Computed values

a fit to the RPA's screening (on r2SCAN's bands) run on AgZnInTe3 (I-42d) finished: inverse screening length = 1.14 Å⁻¹
r2SCAN run on Al2Sr3O6 (R-3m) finished: volumetric mass density = 4.06 g/cm3, decomposition energy (negative if stable) = 29 meV per atom, crystal binding energy relative to isolated atoms = 5.87 eV/atom
PBEsol run on In3MgSc5 (P63/mcm), wavelength: 633, thickness: 10 finished: ⟨σ_abs⟩/V over the 400–700 nm band for a small sphere in H₂O = 18.6 μm² per μm³, ⟨σ_abs⟩/V over the 700–1350 nm band for a small sphere in H₂O = 6.2 μm² per μm³, mean imaginary relative permittivity ε″ due to interband transitions in the 800–2500 nm range = 35.3
r2SCAN+U run on monoclinic MoY2O6 finished: enthalpy of formation = -3.18 eV/atom
r2SCAN run on Sn3TiO8 (Immm) finished: atomic volume = 11.7 Å³/atom
anisotropic Eliashberg theory in PBEsol run on Sn3Se4 (R-3m) finished: anisotropic Eliashberg T_c = 1.5 K
Eliashberg theory (on r2SCAN's linear response, with PBEsol's spin-orbit correction) run on ScHf2Sn (P4/mmm), spin-orbit: if heavy finished: isotropic Eliashberg T_c (r2SCAN, SOC-corrected where applicable) = 2.3 K, anisotropic Eliashberg T_c (r2SCAN, with any spin-orbit correction) = 2.7 K, electron-phonon mass enhancement parameter λ = 0.63, Allen–Dynes logarithmic average frequency = 11.5 meV, r2SCAN electronic specific heat coefficient γ, including any spin-orbit correction = 18.44 mJ/(mol K²), intrinsic London penetration depth from r²SCAN, with any correction for spin-orbit coupling = 63 nm
r2SCAN run on Y2N (R-3m) finished: relative width of the superconducting gap distribution on the Fermi surface in r2SCAN, with any spin-orbit coupling correction = 56 %, intrinsic London penetration depth from r²SCAN, with any correction for spin-orbit coupling = 70 nm, coherence length ξ of the defect-free superconductor from r2SCAN, with any correction for spin-orbit interaction = 285 nm, λ_ep⟨(ħω)²⟩ in r²SCAN, including any correction for spin–orbit coupling = 373 meV², α²F-weighted log-average phonon energy from r2SCAN, including any correction for SOC = 22.6 meV
r2SCAN run on CaCu5-type YFe5 (P6/mmm) finished: spectral bandwidth of optical hyperbolicity = 0.00 eV, CIE 1976 a,b chroma = 2, color coordinate L* = 78.3, a* (redness/greenness) = 1, colour coordinate b* = 2, smallest principal value of ħω_p = 4.21 eV
r2SCAN run on (111) cubic Gd2O3 surface finished: ionization potential (IP) = 5.38 eV
HSE06 run on MgO (F-43m) finished: theoretical minimum direct band gap = 5.27 eV, volumetric mass density = 2.82 g/cm3, decomposition energy (negative if stable) = 132 meV per atom; vs measured: MgO (Fm-3m): density 3570 kg/m³ (323 to 373 K); MgO (magnesia, Fm-3m): band gap 7.8 eV
r2SCAN+rVV10 run on VLiCl4 (P2/c) finished: volumetric mass density = 2.64 g/cm3, decomposition energy (negative if stable) = 1 meV per atom, crystal binding energy relative to isolated atoms = 3.79 eV/atom